First-principles data

We ran HISS on interstitial O in amorphous InGaZnO4 (cooled at 270 K/ps) (at a site where it rests at charge 0 as a peroxide ion, with O bonded to In at 2.16 Å, In at 2.19 Å, Zn at 2.37 Å, and O bonded to Zn at 1.96 Å, Zn at 2.06 Å) (remark: a learned potential made the glass; not checked against measurements, and a related check on crystals missed; a single hole may be bound too weakly; one site in one model; a lower form of another sort isn't counted) and found that its effective U of the defect is -1.23 eV.